Computed values

r2SCAN+rVV10 predicts that γ-CuI (F4̄3m, #216) has a density of 5.91 g/cm3 and a crystal binding energy relative to isolated atoms of 2.96 eV per atom. Measurements on it find a density of 5.63 g/cm³ (marshite) and a cohesive energy of 125 kcal/mol (thermochemical cycle). r2SCAN+rVV10 predicts that MoTlAsS (R3m, #160) has a density of 8.30 g/cm3, an energy relative to competing phases of 53 meV atom⁻¹, a crystal binding energy relative to isolated atoms of 4.06 eV per atom and a total DOS at the Fermi energy of 0.39 per eV per atom. DFT (r2SCAN) gives NaSc₃Ti₅V₆N₁₅ (C2, #5) a density of 5.20 g/cm3, an energy relative to competing phases of 54 meV atom⁻¹, a crystal binding energy relative to isolated atoms of 6.16 eV per atom and a total DOS at the Fermi energy of 0.25 per eV per atom. DFT (r2SCAN) gives InTiN₂ (P3, #143) a density of 6.33 g/cm3, an energy relative to competing phases of 133 meV atom⁻¹, a crystal binding energy relative to isolated atoms of 5.07 eV per atom and a total DOS at the Fermi energy of 0.21 per eV per atom. r2SCAN+U gives YCrO₃ (R3c, #161) a density of 5.65 g/cm3 and an energy relative to competing phases of 56 meV atom⁻¹. Experimentally, YCrO3 (Pnma) has a density of 5780 kg/m³. r2SCAN+D4 gives As₂PoSe₂ (R3̄m, #166) a density of 6.51 g/cm3, an energy relative to competing phases of 77 meV atom⁻¹ and a total DOS at the Fermi energy of 0.03 per eV per atom. DFT (r2SCAN) gives Mn₄Co₈Ge₃P (Pm3̄m, #221) a density of 8.44 g/cm3, an energy relative to competing phases of 136 meV atom⁻¹, a crystal binding energy relative to isolated atoms of 4.30 eV per atom and a total DOS at the Fermi energy of 0.39 per eV per atom. DFT (r2SCAN) predicts that Ti2C (P42/nnm) (no spin) has a density of 4.34 g/cm3, a crystal binding energy relative to isolated atoms of 5.78 eV per atom and a total DOS at the Fermi energy of 0.868 per eV per atom. r2SCAN+rVV10 gives Mg₅CBi₂ (Cmcm, #63) a density of 5.49 g/cm3, an energy relative to competing phases of 47 meV atom⁻¹, a crystal binding energy relative to isolated atoms of 2.88 eV per atom and a total DOS at the Fermi energy of 0.00 per eV per atom. r2SCAN+rVV10 gives SrCrSnAs2 (Pbcm) a density of 5.60 g/cm3, an energy relative to competing phases of 42 meV atom⁻¹, a crystal binding energy relative to isolated atoms of 3.72 eV per atom and a total DOS at the Fermi energy of 0.28 per eV per atom. r2SCAN+rVV10 predicts that LaBiRuO₅ (Pnma, #62) has a density of 7.13 g/cm3, an energy relative to competing phases of 121 meV atom⁻¹ and a crystal binding energy relative to isolated atoms of 5.44 eV per atom. DFT (r2SCAN) predicts that Y₂PtO₅ (P2₁/c, #14) (treated as non-magnetic) has a density of 7.44 g/cm3 and a crystal binding energy relative to isolated atoms of 6.19 eV per atom. DFT (r2SCAN) predicts that Sc₄BN₅ (P2₁, #4) has a density of 4.04 g/cm3 and a crystal binding energy relative to isolated atoms of 6.54 eV per atom. DFT (r2SCAN) predicts that Sc5MgSi (P2/m) has a density of 2.88 g/cm3, an energy relative to competing phases of 43 meV atom⁻¹, a crystal binding energy relative to isolated atoms of 4.07 eV per atom and a total DOS at the Fermi energy of 0.69 per eV per atom. r2SCAN+U predicts that BaNi2Cl6 (Pbcn) has a density of 3.64 g/cm3 and an energy relative to competing phases of 97 meV atom⁻¹. r2SCAN+rVV10 predicts that GeSb₂O₇ (P4̄m2, #115) has a density of 6.23 g/cm3, an energy relative to competing phases of 284 meV atom⁻¹ and a crystal binding energy relative to isolated atoms of 4.29 eV per atom. DFT (r2SCAN) gives ErRuO4 (P21/c) a density of 7.85 g/cm3 and an energy relative to competing phases of -34 meV atom⁻¹. DFT (r2SCAN) gives YSiO₂N (Pnma, #62) a density of 5.66 g/cm3, an energy relative to competing phases of 321 meV atom⁻¹ and a crystal binding energy relative to isolated atoms of 6.41 eV per atom. r2SCAN+rVV10 gives GeSeS₃ (Pna2₁, #33) a density of 3.22 g/cm3, an energy relative to competing phases of 37 meV atom⁻¹ and a crystal binding energy relative to isolated atoms of 3.40 eV per atom. DFT (r2SCAN) predicts that NiPd8In3 (Fmmm) has a density of 11.07 g/cm3, an energy relative to competing phases of 37 meV atom⁻¹, a crystal binding energy relative to isolated atoms of 4.16 eV per atom and a total DOS at the Fermi energy of 0.45 per eV per atom. DFT (r2SCAN) gives Zn₂InN (P1, #1) a density of 7.10 g/cm3, an energy relative to competing phases of 54 meV atom⁻¹, a crystal binding energy relative to isolated atoms of 2.53 eV per atom and a total DOS at the Fermi energy of 0.12 per eV per atom. DFT (r2SCAN) gives ZnPtO₂ (P6̄m2, #187) a density of 10.75 g/cm3, an energy relative to competing phases of 233 meV atom⁻¹, a crystal binding energy relative to isolated atoms of 4.06 eV per atom and a total DOS at the Fermi energy of 0.56 per eV per atom. DFT (r2SCAN) predicts that CsTlO₂ (I4̄2d, #122) has a density of 6.99 g/cm3, an energy relative to competing phases of -14 meV atom⁻¹ and a crystal binding energy relative to isolated atoms of 3.19 eV per atom. r2SCAN+rVV10 gives LaBiPdS₅ (Pca2₁, #29) a density of 5.82 g/cm3, an energy relative to competing phases of 48 meV atom⁻¹ and a crystal binding energy relative to isolated atoms of 4.36 eV per atom. DFT (r2SCAN) predicts that BeO (P63/mmc) has a density of 2.46 g/cm3 and a crystal binding energy relative to isolated atoms of 6.17 eV per atom. Experiment gives BeO (P63mc) a density of 3.01 g/cm³ (theoretical density) and a cohesive energy of 6.12 eV per atom (heats of formation). r2SCAN+rVV10 gives NbMoMn3P5 (Pnma) a density of 5.84 g/cm3, an energy relative to competing phases of 13 meV atom⁻¹, a crystal binding energy relative to isolated atoms of 4.80 eV per atom and a total DOS at the Fermi energy of 0.39 per eV per atom. r2SCAN+rVV10 predicts that MgRu₂Te₅ (Imm2, #44) has a density of 7.52 g/cm3, an energy relative to competing phases of 257 meV atom⁻¹, a crystal binding energy relative to isolated atoms of 3.78 eV per atom and a total DOS at the Fermi energy of 0.19 per eV per atom. r2SCAN+rVV10 gives CoGaSe₃ (Pmc2₁, #26) a density of 5.70 g/cm3, an energy relative to competing phases of 42 meV atom⁻¹ and a crystal binding energy relative to isolated atoms of 3.71 eV per atom. DFT (r2SCAN) gives Ti₂MnCo (Fm3̄m, #225) a density of 6.75 g/cm3, an energy relative to competing phases of 19 meV atom⁻¹, a crystal binding energy relative to isolated atoms of 4.60 eV per atom and a total DOS at the Fermi energy of 0.28 per eV per atom. DFT (r2SCAN) gives Fe11Ni9Si12 (Amm2) a density of 6.82 g/cm3, an energy relative to competing phases of 23 meV atom⁻¹, a crystal binding energy relative to isolated atoms of 5.01 eV per atom and a total DOS at the Fermi energy of 0.43 per eV per atom. r2SCAN+U+rVV10 gives W2MoO7 (P1) a density of 8.11 g/cm3 and an energy relative to competing phases of 26 meV atom⁻¹. DFT (r2SCAN) predicts that TaRh₃Ge₃ (Pnma, #62) has a density of 10.49 g/cm3, an energy relative to competing phases of 239 meV atom⁻¹, a crystal binding energy relative to isolated atoms of 5.48 eV per atom and a total DOS at the Fermi energy of 0.52 per eV per atom.